hybrid DFT (HSE06) gives Ge substituting for N in β-silicon nitride (charge -2, spin 1/2, on the N site with 3 Si at a mean 1.74 Å, about Cs symmetry, nucleus: Si with 3 N at 1.77 to 1.83 Å and 1 Ge at 2.19 Å, with the most spin) (remark: this charge is never the stable one; the isotropic part lacks core polarization) a ²⁹Si HFC Axx (principal value of smallest magnitude) of -324 MHz, a ²⁹Si principal hyperfine coupling constant (intermediate in magnitude) of -331 MHz and a silicon-29 hyperfine interaction along the principal axis of strongest coupling of -415 MHz.

RPBE//rev-vdW-DF2 predicts that the surface reaction cyclo[CH(O)CHCH2CH2CHCH](ads) → cyclo[CH(O)CHCH2CHCHCH](ads) + H(ads) on Rh(211) (remark: not checked against measurements) has a ΔE_rxn (species adsorbed separately) of -0.41 eV.

PBEsol on rescaled r2SCAN geometries predicts that cleavage fracture on a (111) plane decorated with Pb_Si substitutional defects in cubic silicon (Si) (Fd-3m) (Γ_Pb = 1.95 nm⁻² (1 per 4 primitive 2D cells), cell charge q = 0, cleaved between atomic planes spaced by 2.36 Å) (remark: not checked against measurements; may depend on the slab's thickness; less certain, as the guest may lift the face's reconstruction) has a change in relaxed work of separation per Pb atom (bulk-to-surface segregation energy, negative if embrittling) of -1.37 eV, a relative change in relaxed work of separation with respect to the pure crystal of -15.2 % and an energy per unit cross-sectional area to cleave into two relaxed surfaces of 2.41 J/m^2.

DFT (r2SCAN) gives an O atom (bonded to 1 In and 2 Ga; 3.16 Å from the defect) at an O vacancy (charge +2; the missing O was bonded to 1 In, 1 Ga and 1 Zn; nearest metals Ga at 2.2 Å, In at 2.3 Å, Zn at 2.3 Å, Zn at 2.7 Å and Zn at 3.2 Å) in amorphous InGaZnO4 (cooled at 3 K/ps) (remark: such values missed their lab check; a learned potential made the glass) a ¹⁷O C_Q of 4.93 MHz and an asymmetry parameter η of the electric field gradient tensor of 0.57.

transition-state theory on rev-vdW-DF2//r2SCAN+rVV10 (no better than guessing on published processes) gives the initial uptake of tricarbonyl(trimethylenemethane)ruthenium after the inhibitor trimethoxy(propyl)silane (100 Pa; a layer with a one-molecule gap in each cell wherever it stays) on clean ruthenium (0001) versus OH-terminated amorphous SiO2 (4.1 OH/nm²) (precursor pressure of 10 Pa) (remark: this method missed its lab check on sticking probabilities; first steps on ideal surfaces, not a film's selectivity; one patch of a glass that a learned potential made; the limits are for a further step that takes 1 s or no time; the reference surface relaxed to a lower form; the slab has a lower form; this approach missed its lab check on selectivity; uptake on Ru(0001) may be too high) a minimum log10 ratio of the uptake rate on Ru(0001) to that on SiO2 at 250 °C of 7.9, a minimum log10 ratio of the uptake rate on Ru(0001) to that on SiO2 at 350 °C of 7.5, an upper limit of the common logarithm of the uptake rate on Ru(0001) divided by that on SiO2, 250 °C of 10.3 and an upper limit of the common logarithm of the uptake rate on Ru(0001) divided by that on SiO2, 350 °C of 11.6.

r2SCAN molecular dynamics predicts that one impact of a neutral 25 eV F atom on fluorinated (-111) facet of m-HfO2 carrying 18.3 F per nm² (θ = 0° from the surface normal, impact parameter b = 1.14 Å (F, height 1.0 Å) and 1.30 Å (Hf, depth 0.5 Å), T_slab = 0 K, depth = 0 at the topmost host atom, negative above) (remark: one trajectory, not a mean) has a rise in potential energy 0.6 fs into the simulation of -0.03 eV, a rise in potential energy 4.5 fs into the simulation of -0.07 eV, a rise in potential energy 8.5 fs into the simulation of 0.37 eV, a rise in potential energy 12.6 fs into the simulation of 3.38 eV, a rise in potential energy 17 fs into the simulation of 2.23 eV and a rise in potential energy 21.6 fs into the simulation of 3.98 eV.

HSE06 on r2SCAN+rVV10 geometries predicts that the 180-degree domain wall on (11-20) in R3c-phase LiNb0.136Ta0.864O3 (the Y wall, one random arrangement of 220 sites) (remark: not checked against measurements) has a wall energy of 83 mJ/m² and a mean domain-wall motion barrier (rigid planar wall, one step) of 22 mJ/m².

HSE06 ΔSCF on r2SCAN+rVV10 geometries gives a surface O atom (bonded to Si, and to Sn of the adsorbate; 0.2 Å below the adsorbate-free surface's top heavy atom; one of 2 alike) beside the adsorbed product of the step O-H* + O-Sn(NMe2)3* → (O)2Sn(NMe2)2* + HNMe2 (earlier: Sn(NMe2)4 binds at O-H and loses NMe2 as HNMe2) on amorphous SiO2 with 4.1 OH per nm² (coverage 0.69 per nm²) (remark: its lab check passed, but had no case like this; one small patch, and a learned potential made the glass; the surface is metastable, as it has a lower form; the product may have lower forms) an O 1s core-level binding energy (CLBE, from the surface's pre-adsorption vacuum level, aligned to one measured peak) of 537.44 eV and a binding energy offset of the oxygen 1s photoemission peak from the substrate's own peak of -0.73 eV.

scalar-relativistic ωB97M-V gives the Y–Pd pair (neutral atoms, isolated) (lowest-lying state found, measured from the free-atom dissociation limit) (remark: not checked against measurements) a two-body interaction energy at 0.7 Å separation of 886.3 eV, a two-body interaction energy at 0.8 Å separation of 531.9 eV, a two-body interaction energy at 0.9 Å separation of 316.6 eV, a two-body interaction energy at 1 Å separation of 190.9 eV, a two-body interaction energy at 1.1 Å separation of 117.1 eV and a two-body interaction energy at 1.2 Å separation of 72.49 eV.

harmonic transition-state theory on optB88-vdW//rev-vdW-DF2 predicts that the reaction AlHF2* → AlHF* + F* on Al/Rh-terminated RhAl(110) (remark: the same calculation in rev-vdW-DF2 missed its lab check on barriers; a bond is so stretched that an adsorbate may be little more than its pieces) has a base-10 logarithm of the per-site reverse rate constant in s⁻¹ at 300 °C and unit coverages of 9.8.

rev-vdW-DF2//r2SCAN+rVV10 gives H/Al(100) with 12.6 H atoms nm⁻² adsorbed on the originally clean surface (lateral cell area of 1.27 nm²) (remark: r2SCAN+rVV10 missed its lab check on level shifts) a Φ of 4.34 eV and a work function change relative to the unmodified surface of -0.10 eV.

r2SCAN+rVV10 predicts that one Bi atom on free-standing monolayer 1T-HfSe2 with one Se vacancy in the upper face (where it lands from above, in a periodic sheet of 47 atoms) has a top filled electronic level, measured from the vacuum level on the side where the atom sits of -5.30 eV and a LUMO energy relative to the vacuum level on the atom's side of -4.99 eV.